Calculated properties

formula, symmetry, case, functional, theoretical minimum direct band gap [eV]
ZrTiS4, "P-3m1, No. 164", -1.5% (0001) biaxial strain, r2SCAN+D3(BJ), 0.748
CsRbS, "P63/mmc, No. 194", -, HSE06, 3.487